F-terminated Si(100)-(2×1) (one F per dimer atom), one impact of a neutral 25 eV Ar atom, incident along the normal, aimed at a point 0.1 Å from the middle of the widest gap between the top atoms, on a line that passes 1.89 Å from Si 1.2 Å below the top and 0.15 Å from Si 2.5 Å below the top, slab at 0 K, depths below the host's highest atom, negative above it / r2SCAN molecular dynamics (remark: one trajectory, not a mean) / projectile nearest-neighbour distance after 37.6 fs 2.00 angstrom / projectile nearest-neighbour distance after 46 fs 1.61 angstrom / projectile nearest-neighbour distance after 130.5 fs 3.44 angstrom / projectile nearest-neighbour distance after 256.5 fs 2.51 angstrom / projectile nearest-neighbour distance after 424.5 fs 2.82 angstrom / projectile nearest-neighbour distance after 550.5 fs 2.58 angstrom
a-InGaZnO4, Ga atom (with a share of the trapped electrons; neighbours O at 1.93, 1.94, 2.07 and 2.31 Å; nearest metal Ga at 2.49 Å; 4.91 Å from the defect) at an O vacancy holding one H (charge -1; as H on metal; the missing O was bonded to 2 Ga and 1 Zn; nearest metals Ga at 1.9 Å, Zn at 2.1 Å, Ga at 2.7 Å, Ga at 3.1 Å and Zn at 3.4 Å) / HSE06 on r2SCAN geometries (remark: such values missed their lab check; a learned potential made the glass; it may ionize in a larger cell; metals trap two of the electrons, and in HSE06 such forms are almost never as stable as charge +1; the sign means little, as η is near 1) / C_Q(⁷¹Ga) -18.4 MHz / quadrupolar asymmetry parameter ηQ 0.95
adsorbate-free Rh(111), B atom (in B2H5; bonded to 3 H and B, and to 2 Rh of the surface; one of 2 alike) of reacted B2H6 (split into B2H5 (on Rh) and H (on Rh)), coverage 1.01 per nm² / r2SCAN ΔSCF on r2SCAN+rVV10 geometries (remark: not checked against measurements; other products may be lower) / B 1s binding energy shift with respect to B bound to 4 H and another B in gaseous B2H6 (adsorbate-free surface's work function added) -2.73 eV / B 1s BE shift due to initial-state effects (reference: B attached to 4 H and one other B in an isolated B2H6 molecule, after addition of the work function of the surface without adsorbate) 0.98 eV / ΔBE_final-state(B 1s) relative to B bonded to 4 H and B in B2H6(g) after adding Φ of the adsorbate-free surface -3.71 eV
titanium silicide TiSi2 in No. 70, vacancy-mediated migration of lanthanum, on Si's site, paired with a vacancy of Si, axes a < b < c / RPBE on r2SCAN geometries (remark: the same calculation in r2SCAN missed its lab check; may not be converged with the cell's size) / Ea for diffusion at constant cv 0.23 eV
H atom adsorbed on Ir(111) at a F precoverage of 3.9 nm⁻², 1.03 nm² cell / RPBE//rev-vdW-DF2 (remark: the same calculation in rev-vdW-DF2 missed its lab check on clean surfaces) / formation energy relative to H2(g) -0.34 eV / adsorption energy difference from the bare surface (positive if weaker) 0.04 eV
Hf0.5Zr0.5O2:Al (Pca2₁, 6.25% cation-site substitution, 1.56% of O sites vacant for charge balance), (111) film at +1% biaxial strain, one quasi-random Hf15Zr15Al2O63 cell, single domain, axis 1 the long one and 3 along the polarization as counted from fluorite / r2SCAN+rVV10 (remark: not checked against measurements) / e33 -1.24 C m⁻² / e31 -1.99 C m⁻² / e32 -1.74 C m⁻² / e15 -0.33 C m⁻² / e24 0.94 C m⁻²
an isolated pair of neutral Si and Y atoms, lowest electronic state found, spin-unrestricted / scalar-relativistic r2SCAN / twice the total spin projection (2S_z) at 0.5 Å 3 / twice the total spin projection (2S_z) at 0.6 Å 1 / twice the total spin projection (2S_z) at 0.7 Å 1 / twice the total spin projection (2S_z) at 0.8 Å 3 / twice the total spin projection (2S_z) at 0.9 Å 3 / twice the total spin projection (2S_z) at 1 Å 1
dissociation of an isolated AuCl(CO) molecule into Au(CO) and Cl⁻ upon capture of a free electron / B2GP-PLYP-D3(BJ)//ωB97X-D3(BJ) (remark: not checked against measurements) / reaction threshold energy from thermochemistry at 0 K 1.12 eV
gas-phase dissociative electron attachment e⁻ + tBuOH → tBu + OH⁻, parent molecule: tert-butanol / ωB97M-V//ωB97X-D3(BJ) (remark: not checked against measurements) / reaction threshold energy from thermochemistry at 0 K 2.33 eV
SiH3 adsorbed on the (111) face of NiSi terminated by both nickel and silicon and already bearing 2.6 silicon adatoms per square nanometer, 1.16 nm² cell / r2SCAN+rVV10//rev-vdW-DF2 (remark: the same calculation in rev-vdW-DF2 missed its lab check on clean surfaces) / ΔE_form (ref. SiH4(g) and H2(g)) -0.70 eV / adsorption energy difference from the bare surface (positive if weaker) 0.28 eV
gas-phase dissociation AgCl(CNMe) → AgCl + CNMe, CNMe: methyl isocyanide / B2GP-PLYP-D3(BJ)//ωB97X-D3(BJ) (remark: not checked against measurements) / bond dissociation energy (BDE) at 0 K 1.75 eV
cubic diamond (C), palladium interstitial migration, path: the lowest for long-range travel, charge 0 / PBEsol / migration barrier 3.76 eV
fluorinated wurtzite ZnO(10-10), with 11.9 F per nm², etch step *ZnF2 + HF(g) → *ZnF2-F + H (on 1 O) (HF splitting its H-F bond), 1.34 nm² cell / rev-vdW-DF2//r2SCAN+rVV10 (remark: not checked against measurements; an adsorbed atom ends beneath the surface; other bonds change too; the surface is metastable, as it has a lower form) / reaction energy ΔE for the same dissociation step (most stable product found relative to the isolated reactants, possibly bonded differently than in the equation) -0.81 eV
ligand-exchange equilibrium [Hf(OH)4(H2O)2] + C4H6O6 ⇌ [Hf(C4H3O6)(OH)(H2O)4] + H2O in water, ligand, in any protonation state: L-tartrate / ωB97M-V/SMD//B3LYP-D4 with 12 explicit outer waters (remark: not checked against measurements, and ωB97M-V/SMD's mean absolute error on binding constants is 1.8 log units) / base-10 logarithm of the equilibrium constant at 25 °C 10.5 / standard-state reaction Gibbs free energy (25 °C) -60.1 kJ mol⁻¹
BC* → B* + C* on CoSi2(111) (Si-terminated) / rev-vdW-DF2 / dTS(B-C), breaking bond 2.47 angstrom / rigid-slab imaginary frequency at the first-order saddle point, given as a positive number 54 1/cm / Bader charge on the adsorbate in the transition state (net) -2.58 e / ΔZPE‡ (forward) -0.05 eV
ordered Hf0.5Zr0.5O2 in No. 7, titanium incorporated on the hafnium sublattice, polar orthorhombic phase, Hf and Zr in alternate (001) planes, charge -1, spin 1/2, about C1 symmetry, nucleus: Ti with 7 O at 2.03 to 2.42 Å, part of the defect and with the most spin / HSE06 (remark: not checked against measurements) / ⁴⁷Ti QCC 61.1 MHz / electric field gradient asymmetry parameter 0.33
aqueous-phase silicon–nitrogen bond hydrolysis assisted by NH3 in silicon nitride modeled as the Si(NH2)3-NH2 cluster, 3 further explicit waters, etchant at 1 mol/L, associative path / LC-ωPBE-D3(BJ)/SMD//B3LYP-D4 (remark: this method missed its lab check; in ωB97M-V/SMD it lies below a neighboring minimum, so is no barrier from that side) / ΔG‡(TS1) vs. separated reactants (Si–O formation + H transfer, 25 °C) 62.6 kJ mol⁻¹ / relative free energy of the second transition structure (H transfer) at 25 °C, with the sum of the isolated reactants set to zero 62.8 kJ mol⁻¹
Al0.75Sc0.25N (wurtzite), Y content 8.33% of cation sites, (0001) film at -3% biaxial strain, one quasi-random Al32Sc12Y4N48 cell / r2SCAN+rVV10 / mean net Bader charge of Al 2.49 e / mean net Bader charge of Y 1.94 e / mean net Bader charge of Sc 1.87 e / mean net Bader charge of N -2.29 e
Sr-Pb compound SrPb3 in No. 221, r2SCAN structure / HSE06 + Boltzmann transport with a constant mean free path (remark: the same calculation in r2SCAN missed its lab check; the lattice has imaginary phonons at 295 K in one or more functionals) / 1/(e·abs(mean RH)) at 295 K 0.231 ×10²² cm⁻³ / μH/λ at 295 K (mean free path λ in nm) 10.9 cm2/V·s
C2/m β-Ga2O3 with 8.33% Nb-for-Ga substitution (3.2×10²¹ dopants per cm³), periodic array of neutral dopants, site beside 6 O, at the undoped r2SCAN lattice, site symmetry m, no spin-orbit coupling / r²SCAN (remark: not checked against measurements; one dopant per cell can't show mixed charge states; dopant states pin the Fermi level, so the carrier count is an estimate) / number of free electrons per dopant atom 0.18
(101)-oriented α-cristobalite SiO2 with single ≡Si–OH groups at a surface concentration of 4.9 nm⁻², reaction O-H* + Ru(EtCp)2 → O-Ru(EtCp)* + EtCpH (Ru(EtCp)2 = bis(ethylcyclopentadienyl)ruthenium) at a full inhibitor layer of (dimethylamino)trimethylsilane (bound by SiMe3(NMe2) + H* → SiC3H9* + C2H7N; 2.5 per nm²), less one molecule per cell,, 1.63 nm² cell / optB88-vdW//r2SCAN+rVV10 (remark: not checked against measurements; the separated products may be too high) / reaction energy from the separated reactants to the separated products 1.65 eV
gas-phase reaction CH3C(CH2)CCH → CH2CCCH + CH3 / r2SCAN-D4//PBE0-D3(BJ) / enthalpy change for the reaction at 298 K 329.6 kJ mol⁻¹
clean (111) surface of platinum, one impact of a neutral 4 eV Xe atom, incident at 45° from the normal, on a line that passes 1.08 Å from Pt at the top and 1.87 Å from Pt at the top, slab at 0 K, depths below the host's highest atom, negative above it / r2SCAN molecular dynamics (remark: one trajectory, not a mean) / increase in potential energy at t = 431.1 fs 0.65 eV
Al0.67Sc0.33N (wurtzite), Ga content 25% of cation sites, stress-free, one quasi-random Al20Sc16Ga12N48 cell / LDA / longitudinal wave velocity along the c axis at constant electric displacement 7.83 km s⁻¹
HCN* ⟶ CN* + H* at the Si-terminated (011) facet of RhSi (MnP structure type, lattice constants b < a < c) / rev-vdW-DF2 / dTS(C-H), breaking bond 1.62 angstrom / rigid-slab imaginary frequency at the first-order saddle point, given as a positive number 714 1/cm / Bader charge on the adsorbate in the transition state (net) -0.93 e / ΔZPE‡ (forward) -0.15 eV
lone calcium adatom on suspended monolayer 1H-WS2 with one W and three of its coordinating S atoms missing, cut from the upper surface, where it lands from above, in a periodic sheet of 77 atoms / HSE06+rVV10 on r2SCAN+rVV10 geometries / HOMO level, with the atom-side vacuum level as zero -5.61 eV / energy of the lowest unoccupied state referenced to the atom-side vacuum level -4.65 eV
lanthanum telluride LaTe3 in No. 63, r2SCAN structure, axes a < c < b / HSE06 (remark: without dispersion, so weakly bound layers or chains may lie too far apart) / mean Fermi velocity vF 16.6 ×10⁵ m/s
amorphous InGaZnO_x (In/Ga/Zn molar ratio 2/1/2), O atom (bonded to 3 In and 1 Ga; to 2 In and 1 Ga without the defect; 3.31 Å from the defect) at an O vacancy holding two H (charge 0; as two H on metals; the missing O was bonded to 2 In, 1 Ga and 1 Zn; nearest metals Zn at 1.9 Å, In at 2.2 Å, Ga at 2.3 Å, In at 2.6 Å and Zn at 3.1 Å) / r²SCAN (remark: not checked against measurements; a learned potential made the glass; includes a lasting rearrangement of the glass; with the core hole its sign may differ) / initial-state O 1s binding energy relative to the average for oxygen in the defect-free film -0.22 eV / O 1s binding energy shift in the initial-state approximation, relative to the same atom without the defect 0.23 eV
dissociative ionization of gaseous Ru(CO) to Ru + CO⁺ + 2 e⁻ by electron impact / PBE0-D3(BJ)//ωB97X-D3(BJ) (remark: not checked against measurements; an atom's spin-orbit lowering may be too small) / reaction threshold energy from thermochemistry at 0 K 16.09 eV
the reaction Al(C2H5)3I* + TiI3* → Al(C2H5)2I* + Ti(C2H5)I3* on Al-terminated γ-TiAl(110) / harmonic transition-state theory on optB88-vdW//rev-vdW-DF2 (remark: the same calculation in rev-vdW-DF2 missed its lab check on barriers; the program warned about an electronic state; only an estimate, as no saddle converged) / log10 of the forward rate coefficient in s⁻¹ per surface site at 200 °C, for unit coverages of the reactants 6.7 / log10 of the forward rate coefficient in s⁻¹ per surface site at 300 °C, for unit coverages of the reactants 7.4 / log10 of the forward rate coefficient in s⁻¹ per surface site at 400 °C, for unit coverages of the reactants 7.8 / log10 of the site-normalized backward rate constant in s⁻¹ at unit coverages, 300 °C 5.8
the gas-phase dissociative ionization e⁻ + Si(nPr)(OMe) → Si(nPr)⁺ + OCH3 + 2 e⁻ / r2SCAN-D4//ωB97X-D3(BJ) (remark: not checked against measurements) / reaction threshold energy from thermochemistry at 0 K 11.14 eV
a-Si3N4 surface bearing 4.3 NH2 groups and 4.3 NH groups per nm², reaction [CH3O3S]* + Ru(tmm)(CO)3 → [CH3O3S]Ru(tmm)(CO)2* + CO (Ru(tmm)(CO)3 = tricarbonyl(trimethylenemethane)ruthenium) at a full inhibitor layer of methanesulfonic acid (bound by MeSO3H + NH2* → CH3SO3* + NH3; 3.4 per nm²), less one molecule per cell,, 1.16 nm² cell / r2SCAN+rVV10 (remark: not checked against measurements; its edge-sharing tetrahedra may be unusually reactive; one patch of a glass that a learned potential made; the slab has a lower form) / reaction energy before product desorption, relative to the separated reactants 0.83 eV / reaction energy from the separated reactants to the separated products 1.01 eV